Relaxed structures from a DFT study of these cases:
- C on N's site with added H near the interface of Al2O3 on GaN(0001)
- C on N's site near the interface of Al2O3 on GaN(0001)

They can include metastable forms and reference structures, such as a clean host or a free molecule. Learned potentials proposed many of the starting structures, and made any amorphous part.

A periodic cell (Al52CGa75H4N74O79, charge +4, net moment 1 μB), relaxed in r2SCAN:
285
Lattice="11.4785 0 0 -0.4415 11.47 0 -0.3313 -0.3754 23.6772" pbc="T T T"
N 2.538 3.993 0.047
N 7.85 5.483 0.047
N 8.738 2.438 0.119
N 10.935 4.759 0.054
N 6.542 0.146 0.239
N 0.352 1.675 0.162
N 4.744 6.259 0.181
N 1.691 7.045 0.207
N 6.968 8.536 0.165
N 3.906 9.36 0.176
N 10.037 7.824 0.281
N 9.152 10.877 0.287
N 5.625 3.211 0.407
Ga 5.146 1.38 0.728
Ga 2.164 2.189 0.678
Ga 10.489 2.984 0.719
Ga 7.452 3.746 0.743
Ga 1.199 5.216 0.707
Ga 9.585 5.98 0.738
Ga 0.355 8.374 0.703
Ga 2.543 10.626 0.701
Ga 8.3 0.714 0.847
Ga 4.253 4.511 0.788
Ga 6.557 6.738 0.767
Ga 3.476 7.578 0.783
Ga 5.672 9.803 0.812
Ga 10.967 11.335 0.763
Ga 8.686 9.076 0.869
N 0.38 8.375 2.641
N 5.192 1.423 2.704
N 2.117 2.199 2.661
N 10.501 2.93 2.682
N 7.423 3.724 2.726
N 4.297 4.495 2.746
N 1.207 5.225 2.678
N 9.629 5.979 2.717
N 6.531 6.777 2.743
N 2.552 10.631 2.689
N 10.959 11.367 2.721
N 8.291 0.664 2.781
N 3.409 7.551 2.773
N 8.757 9.056 2.845
N 5.653 9.835 2.765
Ga 1.618 7.022 3.201
Ga 10.127 7.763 3.189
Ga 3.429 0.94 3.34
Ga 0.361 1.685 3.333
Ga 5.647 3.213 3.333
Ga 2.535 3.968 3.342
Ga 10.933 4.683 3.343
Ga 7.857 5.502 3.348
Ga 4.762 6.274 3.345
Ga 3.862 9.362 3.332
Ga 0.81 10.125 3.344
Ga 6.517 0.166 3.369
Ga 8.742 2.454 3.367
Ga 6.965 8.555 3.382
Ga 9.198 10.876 3.371
C 0.659 6.953 5.11
N 10.822 7.332 5.138
N 6.516 0.186 5.319
N 3.441 0.971 5.299
N 0.366 1.674 5.3
N 8.724 2.448 5.322
N 5.648 3.251 5.294
N 2.529 4.014 5.308
N 10.903 4.573 5.307
N 7.893 5.54 5.305
N 4.769 6.298 5.308
N 6.964 8.587 5.343
N 3.851 9.382 5.304
N 0.817 10.189 5.312
N 9.206 10.893 5.337
Ga 4.308 4.497 5.941
Ga -0.079 -0.041 6.02
Ga 8.263 0.71 5.982
Ga 5.197 1.476 5.958
Ga 2.105 2.204 5.984
Ga 10.488 2.855 6.003
Ga 7.411 3.734 5.957
Ga 1.13 5.103 6.026
Ga 9.655 5.851 5.993
Ga 6.583 6.782 5.976
Ga 5.621 9.916 5.975
Ga 2.575 10.702 5.997
Ga 3.719 7.665 6.055
Ga 8.523 9.326 6.095
Ga 0.446 8.631 6.223
N 8.299 0.655 7.919
N 5.185 1.453 7.892
N 2.098 2.207 7.932
N 10.52 2.936 7.948
N 7.428 3.743 7.894
N 4.315 4.512 7.868
N 1.21 5.261 7.947
N 9.625 6.025 7.9
N 6.545 6.812 7.896
N 3.418 7.576 7.899
N 8.772 9.087 7.933
N 5.63 9.874 7.904
N 2.532 10.641 7.929
N -0.065 -0.094 7.96
N 0.357 8.356 8.04
Ga 5.647 3.234 8.515
Ga 4.783 6.275 8.522
Ga 6.513 0.208 8.582
Ga 3.436 0.954 8.606
Ga 8.738 2.446 8.568
Ga 2.584 3.973 8.566
Ga 10.899 4.727 8.617
Ga 7.847 5.521 8.579
Ga 1.679 7.037 8.615
Ga 10.058 7.773 8.628
Ga 6.955 8.603 8.564
Ga 3.859 9.394 8.586
Ga 9.213 10.907 8.636
Ga 0.358 1.678 8.667
Ga 0.809 10.148 8.72
N 5.641 3.258 10.424
N 4.786 6.329 10.414
N 6.491 0.25 10.509
N 3.405 0.929 10.541
N 8.746 2.448 10.487
N 2.606 3.981 10.504
N 7.826 5.538 10.518
N 10.073 7.758 10.547
N 6.996 8.667 10.463
N 3.855 9.377 10.492
N 0.352 1.637 10.637
N 10.882 4.745 10.559
N 1.703 7.032 10.559
N 0.807 10.035 10.631
N 9.225 10.888 10.552
Ga 1.232 5.216 11.028
Ga 7.401 3.721 11.059
Ga 4.387 4.557 11.079
Ga 6.517 6.862 11.103
Ga 3.496 7.59 11.115
Ga 8.776 9.114 11.134
Ga 5.64 9.927 11.089
Ga 8.276 0.673 11.208
Ga 5.153 1.528 11.181
Ga 2.132 2.215 11.224
Ga 10.48 2.926 11.166
Ga 2.55 10.622 11.245
Ga 9.543 6.022 11.3
Ga 0.345 8.243 11.287
Ga -0.51 11.287 11.359
H 8.306 0.596 12.736
O 1.113 5.046 12.843
O 6.595 7.395 12.845
O 4.778 1.966 12.935
O 7.333 3.367 12.867
O 4.826 4.808 12.886
O 3.891 7.504 12.898
O 9.083 8.963 12.942
O 5.331 10 12.884
O 1.833 2.465 13.041
O 10.405 3.014 13.08
O 9.052 6.14 13.127
O -0.252 10.727 13.13
O 2.555 10.827 13.098
O 0.238 7.861 13.16
Al 5.617 3.327 13.73
Al 8.145 7.674 13.695
Al 0.516 3.609 13.801
Al 5.299 8.389 13.825
Al 8.739 2.906 13.889
Al 4.05 6.054 13.925
Al 4.16 10.9 13.948
Al 0.86 6.398 13.953
Al 10.574 9.208 14.109
Al 1.139 11.138 14.344
Al 2.854 2.406 14.514
O 8.664 1.336 14.747
O -0.269 5.241 14.831
O 2.449 6.203 14.76
O 4.109 3.655 14.935
Al 9.372 5.744 14.897
O 6.967 8.639 14.861
O 5.555 0.48 14.988
O 4.249 9.429 14.975
O 5.093 6.86 15.07
O 9.675 7.631 15.102
O 3.063 0.732 15.184
O 0.426 0.778 15.229
O 6.657 2.993 15.208
O 8.996 4.029 15.177
O 0.711 9.606 15.242
O 9.443 10.254 15.244
Al 10.146 0.512 15.396
O 1.369 3.148 15.353
Al 7.034 1.19 15.581
O 7.573 5.984 15.6
Al 7.953 9.657 15.957
Al 6.512 7.327 16.127
Al 7.478 4.258 16.232
Al 4.518 0.841 16.461
Al 2.443 6.525 16.497
Al 0.606 2.021 16.628
Al -0.126 5.12 16.635
O 7.257 11.117 16.568
Al 4.328 3.996 16.661
Al 4.084 9.181 16.664
O 10.308 1.518 16.843
O 0.747 6.598 16.84
O 2.619 8.232 16.878
Al 0.969 9.049 16.893
O 9.753 5.838 16.99
Al 9.621 7.623 17.009
O 7.973 8.277 17.089
O 6.135 1.466 17.194
O 3.784 2.383 17.159
O 5.911 4.624 17.236
O 3.199 5.211 17.409
O 5.343 8.082 17.351
O 0.069 3.628 17.531
O 10.754 8.911 17.455
O 3.975 10.779 17.46
O 8.465 3.854 17.769
Al 9.483 2.468 18.045
Al 7.116 0.38 18.072
O 1.523 1.414 18.122
O 1.552 9.861 18.478
Al 9.046 5.385 18.705
O 8.443 1.208 18.795
Al 3.126 2.268 18.77
Al 5.89 4.725 19.018
O 9.684 7.22 19.042
Al 5.07 7.707 19.056
Al 10.249 9.316 19.123
Al 1.513 -0.032 19.214
Al 2.92 5.326 19.343
Al 4.079 10.673 19.347
O 5.89 10.817 19.261
O -0.646 11.039 19.324
O 4.826 3.327 19.449
Al 0.294 3.474 19.384
O 2.14 3.661 19.381
O 4.647 6.033 19.397
O 1.646 6.638 19.443
O 8.666 10.144 19.383
O 10.538 2.209 19.485
O 10.655 4.939 19.548
O 3.746 8.827 19.453
O 3.401 0.656 19.605
Al 1.939 8.447 19.639
Al 9.836 0.513 19.685
O 7.48 5.222 19.693
Al -0.209 6.681 19.84
O 6.491 8.107 19.948
Al 7.091 9.707 19.875
O 0.106 8.524 20.089
O 1.6 -0.251 21.131
Al 5.206 2.961 21.134
O 0.541 3.589 21.31
O 3.035 5.153 21.278
O 3.986 10.635 21.323
O 9.278 0.64 21.423
O 6.615 2.058 21.488
O 2.035 8.651 21.466
Al 3.206 0.483 21.646
O 3.544 2.339 21.6
O 8.896 3.83 21.563
O 5.751 4.684 21.589
Al 7.551 5.105 21.624
O 10.785 6.331 21.582
O 7.991 6.888 21.737
O 10.004 9.261 21.745
Al 0.473 9.606 21.719
O 7.214 9.758 21.656
Al 2.255 3.643 21.812
Al 10.575 4.505 21.809
O 4.83 7.62 21.763
Al 8.29 2.119 21.909
Al 6.622 8.061 21.874
Al 4.466 5.878 21.98
Al 3.667 9.002 21.971
Al 9.601 7.523 22.115
Al 8.745 10.475 22.132
H 0.013 1.279 22.817
H 6.228 -0.246 22.893
H 1.388 6.69 22.863
N 3.105 0.517 23.64
N 0.468 9.734 23.668

A periodic cell (Al52CGa75H4N74O79, charge +4, net moment 1 μB), relaxed in r2SCAN:
285
Lattice="11.4785 0 0 -0.4415 11.47 0 -0.3313 -0.3754 23.6772" pbc="T T T"
N 0.792 10.086 0.036
N 8.745 2.451 0.141
N 2.532 4.001 0.064
N 10.943 4.774 0.119
N 7.859 5.488 0.052
N 6.548 0.158 0.25
N 0.345 1.681 0.197
N 4.75 6.256 0.176
N 1.686 7.058 0.238
N 6.968 8.542 0.156
N 3.913 9.373 0.169
N 10.043 7.833 0.293
N 9.154 10.892 0.293
N 5.625 3.213 0.413
Ga 2.161 2.193 0.705
Ga 2.54 10.618 0.731
Ga 5.144 1.381 0.751
Ga 10.49 2.997 0.778
Ga 7.452 3.757 0.772
Ga 4.254 4.516 0.808
Ga 1.214 5.24 0.775
Ga 9.582 6.01 0.803
Ga 6.56 6.746 0.781
Ga 3.486 7.588 0.788
Ga 0.344 8.352 0.816
Ga 5.677 9.81 0.824
Ga 10.966 11.332 0.802
Ga 8.303 0.723 0.876
Ga 8.687 9.085 0.889
N 5.184 1.421 2.722
N 2.114 2.2 2.678
N 10.505 2.966 2.734
N 7.417 3.73 2.745
N 1.228 5.255 2.724
N 6.539 6.784 2.742
N 3.466 7.575 2.72
N 2.54 10.622 2.705
N 8.293 0.689 2.804
N 4.296 4.497 2.756
N 9.617 6.015 2.76
N 0.363 8.324 2.765
N 8.733 9.088 2.819
N 5.66 9.855 2.767
N 10.955 11.367 2.751
Ga 5.639 3.214 3.35
Ga 1.719 7.04 3.349
Ga 6.522 0.172 3.395
Ga 3.417 0.928 3.36
Ga 0.356 1.69 3.361
Ga 8.743 2.471 3.407
Ga 2.531 3.972 3.376
Ga 10.945 4.747 3.387
Ga 7.852 5.512 3.386
Ga 4.771 6.287 3.357
Ga 10.07 7.798 3.392
Ga 6.964 8.566 3.405
Ga 3.878 9.366 3.355
Ga 0.8 10.104 3.402
Ga 9.184 10.878 3.41
N 6.519 0.188 5.349
N 3.412 0.937 5.316
N 0.338 1.685 5.325
N 5.628 3.231 5.31
N 2.522 3.973 5.332
N 10.909 4.722 5.344
N 7.838 5.52 5.334
N 4.753 6.298 5.312
C 1.634 7.022 5.343
N 10.055 7.804 5.349
N 3.88 9.387 5.314
N 8.725 2.458 5.367
N 6.964 8.588 5.354
N 0.775 10.109 5.352
N 9.176 10.878 5.371
Ga 5.171 1.455 5.949
Ga 4.291 4.508 5.929
Ga 3.464 7.615 5.935
Ga 11.379 -0.081 6.001
Ga 8.281 0.677 5.991
Ga 2.086 2.193 5.988
Ga 10.496 2.951 5.987
Ga 7.389 3.743 5.959
Ga 1.174 5.239 6.014
Ga 9.602 6.019 5.979
Ga 6.528 6.804 5.963
Ga 0.314 8.346 6.039
Ga 8.733 9.091 5.986
Ga 5.639 9.877 5.963
Ga 2.533 10.632 5.982
N 5.153 1.453 7.9
N 2.08 2.195 7.944
N 10.514 2.953 7.95
N 7.393 3.749 7.916
N 4.298 4.513 7.87
N 9.594 6.019 7.927
N 6.524 6.82 7.902
N 3.408 7.574 7.886
N 8.75 9.083 7.941
N 5.614 9.874 7.912
N 2.515 10.625 7.929
N -0.084 -0.1 7.961
N 8.28 0.666 7.988
N 1.195 5.245 7.983
N 0.32 8.323 7.976
Ga 6.454 0.19 8.525
Ga 8.736 2.495 8.502
Ga 5.61 3.236 8.505
Ga 2.561 3.975 8.545
Ga 4.754 6.294 8.488
Ga 6.959 8.612 8.531
Ga 3.842 9.362 8.541
Ga 3.403 0.926 8.583
Ga 0.338 1.667 8.633
Ga 10.892 4.752 8.595
Ga 7.828 5.542 8.565
Ga 1.66 7.048 8.573
Ga 10.047 7.775 8.61
Ga 0.782 10.086 8.638
Ga 9.21 10.848 8.564
N 5.61 3.249 10.434
N 4.769 6.327 10.407
N 6.453 0.255 10.537
N 3.385 0.912 10.534
N 8.745 2.486 10.495
N 2.595 3.975 10.498
N 7.805 5.546 10.528
N 6.973 8.676 10.458
N 3.843 9.375 10.473
N 0.329 1.628 10.621
N 10.867 4.754 10.563
N 1.69 7.035 10.552
N 10.05 7.757 10.555
N 0.773 10.022 10.597
N 9.203 10.892 10.593
Ga 8.263 0.689 10.733
Ga 7.358 3.75 11.022
Ga 1.224 5.223 10.999
Ga 10.507 2.948 11.143
Ga 4.36 4.568 11.067
Ga 6.492 6.874 11.088
Ga 3.476 7.59 11.089
Ga 8.749 9.084 11.125
Ga 5.607 9.902 11.083
Ga 5.093 1.541 11.182
Ga 2.111 2.212 11.17
Ga 2.522 10.597 11.202
Ga 9.53 6.023 11.294
Ga 0.329 8.229 11.254
Ga -0.492 11.287 11.348
O 7.313 3.318 12.831
O 1.13 5.035 12.828
O 6.587 7.402 12.846
O 4.815 4.793 12.9
O 3.901 7.535 12.881
O 9.059 8.973 12.947
O 5.34 10.046 12.892
O 4.719 1.954 12.969
O 1.839 2.428 12.995
O 10.424 3.026 13.075
O 9.044 6.118 13.15
O 0.218 7.842 13.146
O 2.53 10.764 13.068
O -0.288 10.752 13.157
H 8.561 0.506 13.723
Al 5.618 3.31 13.732
Al 8.138 7.662 13.693
Al 8.756 3.025 13.82
Al 0.577 3.596 13.782
Al 5.3 8.421 13.817
Al 4.068 6.091 13.894
Al 0.876 6.388 13.931
Al 4.111 10.914 13.959
Al 10.58 9.149 14.097
Al 1.166 11.052 14.336
O 8.737 1.184 14.395
Al 2.951 2.334 14.397
O 2.47 6.188 14.738
O -0.232 5.243 14.848
Al 9.4 5.762 14.931
O 6.963 8.659 14.861
O 5.567 0.467 14.99
O 4.2 3.555 14.958
O 4.252 9.441 14.978
O 3.136 0.654 15.117
O 5.093 6.876 15.066
O 9.656 7.646 15.105
O 6.8 2.918 15.179
O 9.014 4.028 15.176
O 0.697 9.525 15.223
O 9.434 10.254 15.217
O 0.548 0.698 15.322
O 1.459 3.093 15.294
Al 10.306 0.447 15.39
Al 6.966 1.185 15.65
O 7.564 5.977 15.622
Al 7.953 9.667 15.959
Al 6.503 7.338 16.126
Al 7.489 4.258 16.249
Al 4.486 0.814 16.478
Al 2.477 6.529 16.471
O 7.322 11.205 16.519
O 10.253 1.655 16.645
Al 0.68 2.062 16.61
Al 4.299 3.958 16.677
Al -0.095 5.181 16.657
Al 4.093 9.179 16.669
O 0.758 6.7 16.797
O 2.653 8.221 16.861
Al 0.949 8.925 16.882
O 9.76 5.852 16.952
Al 9.594 7.635 17.047
O 7.953 8.304 17.09
O 6.109 1.447 17.227
O 3.756 2.345 17.17
O 5.907 4.552 17.227
O 3.178 5.191 17.382
O 5.351 8.084 17.356
O 10.72 8.935 17.446
O 0.144 3.654 17.482
O 3.981 10.767 17.469
O 8.485 3.864 17.753
Al 9.51 2.482 17.996
Al 7.135 0.38 18.09
O 1.517 1.405 18.117
O 1.53 9.818 18.459
O 8.487 1.214 18.739
Al 9.047 5.389 18.706
Al 3.129 2.258 18.8
Al 5.89 4.705 19.024
O 9.664 7.215 19.008
Al 5.071 7.702 19.067
Al 10.263 9.343 19.128
Al 1.529 -0.056 19.2
O 5.908 10.804 19.25
O -0.641 11.059 19.308
O 10.569 2.218 19.413
O 4.82 3.305 19.449
Al 0.307 3.504 19.375
O 2.143 3.662 19.371
O 10.688 4.968 19.44
Al 2.919 5.325 19.354
O 4.646 6.019 19.353
O 1.643 6.634 19.426
O 3.743 8.823 19.445
O 8.667 10.16 19.351
Al 4.088 10.662 19.37
O 3.389 0.631 19.594
Al 1.932 8.442 19.648
Al 9.85 0.535 19.69
O 7.486 5.209 19.682
Al -0.222 6.677 19.839
O 6.499 8.101 19.943
Al 7.111 9.694 19.88
O 0.092 8.506 20.086
O 1.598 -0.276 21.134
Al 5.205 2.959 21.147
O 0.531 3.62 21.302
O 3.046 5.146 21.27
O 3.985 10.631 21.316
O 9.283 0.656 21.412
O 6.633 2.07 21.47
O 2.032 8.643 21.468
O 3.529 2.333 21.589
O 8.922 3.836 21.569
O 5.756 4.688 21.567
O 10.758 6.306 21.564
O 7.233 9.759 21.648
Al 3.194 0.471 21.675
Al 7.563 5.109 21.65
O 7.999 6.893 21.731
O 4.828 7.616 21.74
O 10.009 9.269 21.741
Al 2.248 3.651 21.842
Al 0.474 9.593 21.765
Al 8.297 2.132 21.94
Al 10.584 4.503 21.912
Al 6.626 8.063 21.889
Al 4.47 5.875 21.997
Al 3.666 8.998 21.983
Al 9.606 7.524 22.14
Al 8.753 10.489 22.149
H 6.237 -0.228 22.905
H -0.009 1.287 22.853
H 1.347 6.716 22.894
N 3.099 0.515 23.653

A periodic cell (Al52CGa75H4N74O79, charge +1, net moment 2 μB), relaxed in r2SCAN:
285
Lattice="11.4785 0 0 -0.4415 11.47 0 -0.3313 -0.3754 23.6772" pbc="T T T"
N 7.87 5.502 0.04
N 0.8 10.098 0.034
N 8.748 2.466 0.11
N 2.53 4.014 0.082
N 10.961 4.795 0.125
N 6.971 8.56 0.149
N 6.547 0.184 0.227
N 0.342 1.696 0.191
N 4.76 6.267 0.159
N 1.694 7.072 0.247
N 3.915 9.38 0.176
N 10.05 7.837 0.293
N 9.16 10.896 0.283
Ga 5.164 1.491 0.666
Ga 2.163 2.202 0.697
Ga 7.36 3.743 0.668
Ga 4.319 4.474 0.743
Ga 2.551 10.636 0.732
Ga 8.307 0.741 0.844
Ga 10.481 3.017 0.765
Ga 1.232 5.254 0.79
Ga 9.582 6.009 0.8
Ga 6.566 6.755 0.761
Ga 3.502 7.586 0.783
Ga 0.348 8.368 0.813
Ga 5.68 9.839 0.811
Ga 10.97 11.345 0.79
Ga 8.69 9.091 0.879
N 5.189 1.447 2.662
N 2.114 2.211 2.674
N 10.51 2.982 2.722
N 7.401 3.733 2.675
N 4.31 4.495 2.713
N 6.544 6.792 2.726
N 3.473 7.58 2.722
N 2.544 10.629 2.705
N 10.958 11.382 2.738
N 8.296 0.699 2.775
N 1.238 5.279 2.752
N 9.622 6.018 2.756
N 0.36 8.342 2.759
N 8.733 9.096 2.806
N 5.664 9.866 2.753
Ga 3.436 0.944 3.336
Ga 5.645 3.219 3.327
Ga 4.779 6.274 3.336
Ga 1.719 7.081 3.343
Ga 3.886 9.374 3.349
Ga 6.515 0.195 3.359
Ga 0.357 1.704 3.357
Ga 8.732 2.491 3.366
Ga 2.554 3.981 3.364
Ga 10.949 4.755 3.394
Ga 7.848 5.499 3.354
Ga 10.064 7.805 3.383
Ga 6.964 8.573 3.394
Ga 0.8 10.123 3.396
Ga 9.183 10.89 3.392
N 6.518 0.186 5.312
N 3.421 0.932 5.3
N 0.343 1.688 5.319
N 8.733 2.464 5.325
N 5.638 3.223 5.292
N 2.536 3.968 5.325
N 10.926 4.726 5.349
N 7.848 5.509 5.31
N 4.777 6.28 5.296
N 10.04 7.804 5.338
N 6.963 8.587 5.341
N 3.88 9.371 5.308
N 0.775 10.108 5.345
N 9.181 10.879 5.344
C 1.641 7.014 5.36
Ga 5.182 1.447 5.948
Ga 4.308 4.494 5.927
Ga 3.493 7.583 5.925
Ga 11.377 -0.078 6.001
Ga 8.282 0.682 5.964
Ga 2.097 2.186 5.983
Ga 10.493 2.947 5.991
Ga 7.401 3.732 5.955
Ga 1.198 5.224 6.039
Ga 9.605 6.014 5.974
Ga 6.545 6.794 5.951
Ga 0.295 8.342 6.01
Ga 8.73 9.1 5.98
Ga 5.644 9.881 5.958
Ga 2.54 10.627 5.973
N 8.286 0.658 7.915
N 5.169 1.442 7.893
N 2.089 2.186 7.939
N 10.509 2.937 7.948
N 7.409 3.73 7.903
N 4.304 4.501 7.868
N 9.6 6.01 7.922
N 6.533 6.806 7.89
N 3.412 7.564 7.879
N 8.757 9.083 7.924
N 5.624 9.873 7.901
N 2.525 10.621 7.919
N -0.082 -0.104 7.951
N 1.2 5.228 7.998
N 0.329 8.31 7.955
Ga 5.63 3.224 8.508
Ga 4.764 6.282 8.487
Ga 6.968 8.608 8.521
Ga 3.855 9.362 8.539
Ga 6.504 0.197 8.56
Ga 3.42 0.923 8.59
Ga 0.343 1.661 8.644
Ga 8.728 2.439 8.553
Ga 2.57 3.958 8.562
Ga 10.886 4.73 8.605
Ga 7.834 5.516 8.566
Ga 1.662 7.037 8.579
Ga 10.047 7.774 8.602
Ga 0.786 10.083 8.626
Ga 9.187 10.871 8.588
N 5.626 3.248 10.43
N 4.771 6.316 10.404
N 6.981 8.66 10.447
N 6.479 0.243 10.502
N 3.394 0.916 10.54
N 8.733 2.441 10.486
N 2.598 3.964 10.514
N 7.806 5.527 10.523
N 10.061 7.744 10.546
N 3.845 9.365 10.472
N 9.212 10.879 10.528
N 0.341 1.627 10.633
N 10.864 4.734 10.57
N 1.69 7.021 10.555
N 0.796 10.012 10.581
Ga 1.217 5.206 11.011
Ga 7.386 3.712 11.056
Ga 4.373 4.55 11.076
Ga 6.502 6.864 11.077
Ga 3.48 7.58 11.092
Ga 8.764 9.105 11.102
Ga 5.625 9.917 11.065
Ga 8.27 0.659 11.187
Ga 5.14 1.516 11.175
Ga 2.119 2.203 11.217
Ga 10.467 2.917 11.159
Ga 2.533 10.604 11.215
Ga 9.525 6.012 11.291
Ga 0.332 8.229 11.262
Ga -0.518 11.265 11.309
H 8.298 0.585 12.719
O 1.105 5.03 12.84
O 6.579 7.389 12.834
O 4.783 1.943 12.944
O 7.316 3.365 12.875
O 4.78 4.784 12.909
O 3.877 7.504 12.887
O 9.071 8.96 12.925
O 5.321 9.998 12.874
O 1.831 2.452 13.048
O 10.393 3.002 13.088
O 9.027 6.13 13.139
O -0.252 10.707 13.096
O 2.552 10.833 13.089
O 0.224 7.851 13.16
Al 5.604 3.312 13.747
Al 8.135 7.672 13.671
Al 0.508 3.594 13.799
Al 5.289 8.386 13.812
Al 8.724 2.907 13.895
Al 4.028 6.064 13.921
Al 0.841 6.38 13.943
Al 4.159 10.903 13.945
Al 10.567 9.199 14.081
Al 1.131 11.139 14.31
Al 2.846 2.403 14.526
O 8.655 1.331 14.748
O -0.287 5.233 14.828
O 2.43 6.199 14.763
Al 9.342 5.739 14.921
O 6.962 8.626 14.854
O 5.54 0.475 15.009
O 4.119 3.61 14.989
O 4.247 9.426 14.974
O 5.081 6.862 15.062
O 9.651 7.628 15.102
O 3.053 0.742 15.21
O 0.42 0.784 15.18
O 6.653 2.983 15.226
O 8.978 4.021 15.19
O 0.71 9.622 15.23
O 9.441 10.248 15.219
Al 10.145 0.505 15.372
O 1.363 3.148 15.361
Al 7.027 1.178 15.592
O 7.53 5.949 15.649
Al 7.957 9.647 15.945
Al 6.5 7.323 16.129
Al 7.46 4.228 16.291
Al 4.505 0.847 16.499
Al 2.424 6.503 16.51
Al 0.625 1.983 16.637
Al -0.154 5.076 16.635
O 7.256 11.102 16.563
Al 4.343 3.973 16.721
Al 4.072 9.168 16.665
O 10.325 1.455 16.841
O 0.745 6.517 16.892
O 2.591 8.225 16.852
Al 0.977 9.1 16.89
O 9.732 5.832 16.962
Al 9.621 7.618 17.024
O 7.969 8.277 17.084
O 6.148 1.45 17.207
O 3.813 2.376 17.27
O 5.92 4.536 17.364
O 3.227 5.222 17.416
O 5.328 8.062 17.351
O 10.766 8.912 17.435
O -0.002 3.568 17.512
O 3.979 10.763 17.462
O 8.501 3.829 17.776
Al 9.554 2.466 18.03
Al 7.145 0.378 18.082
O 1.514 1.405 18.119
O 1.557 9.863 18.474
Al 9.061 5.369 18.698
O 8.492 1.196 18.765
Al 3.289 2.326 18.955
O 9.698 7.23 19.006
Al 5.073 7.686 19.066
Al 10.27 9.315 19.116
Al 1.532 -0.013 19.205
Al 5.891 4.643 19.192
O 5.906 10.805 19.254
O -0.629 11.031 19.309
Al 0.309 3.477 19.386
O 2.134 3.685 19.355
Al 2.926 5.329 19.373
O 4.648 6.019 19.428
O 3.749 8.823 19.434
O 8.682 10.131 19.362
Al 4.092 10.666 19.36
O 10.562 2.207 19.504
O 10.704 4.967 19.461
O 1.672 6.651 19.457
O 3.394 0.615 19.602
Al 1.943 8.455 19.648
Al 9.863 0.51 19.681
O 4.806 3.277 19.665
O 7.533 5.215 19.705
Al -0.195 6.676 19.818
O 6.501 8.101 19.938
Al 7.112 9.697 19.866
O 0.113 8.514 20.081
O 1.58 -0.27 21.14
O 6.733 2.088 21.347
O 0.537 3.625 21.317
O 3.042 5.146 21.305
O 3.982 10.637 21.325
O 9.327 0.638 21.417
Al 5.24 2.944 21.542
O 5.809 4.772 21.533
O 2.04 8.658 21.472
O 3.409 2.296 21.561
O 8.965 3.864 21.584
Al 7.604 5.135 21.641
O 10.792 6.328 21.564
O 7.24 9.766 21.638
Al 3.166 0.469 21.67
O 8.024 6.924 21.728
O 4.834 7.649 21.745
O 10.028 9.269 21.747
Al 0.476 9.6 21.756
Al 8.351 2.139 21.895
Al 2.237 3.65 21.861
Al 10.611 4.527 21.91
Al 6.635 8.075 21.882
Al 4.483 5.901 21.968
Al 3.67 9.015 21.994
Al 9.631 7.532 22.139
Al 8.765 10.484 22.138
H -0.011 1.301 22.846
H 6.25 -0.217 22.882
H 1.353 6.719 22.903
N 3.096 0.521 23.652
N 5.266 2.871 23.653
